First-principles data

Q: What does r2SCAN give for the recoil ejection of GeH2 from the surface of H-terminated Si$_{0.5}$Ge$_{0.5}$(100)-(2×1) (one H per dimer atom) after addition of 0.8 HCl per nm² (kick along the outward normal to the group GeH2 as a whole, which has 1 Ge-Si and 1 Ge-Ge bonds to the surface and whose Ge lies 1.76 Å below the highest atom, 1.22 nm² cell at 0 K)?
A: The germanium–silicon bond length to the surface before the kick is 2.39 Å, the length of its Ge-Ge bond to the surface (before the kick) is 2.43 Å, the mean Ge-H bond length within the group (before the kick) is 1.54 Å and the Σq_Bader of the group before the kick is -0.08 e.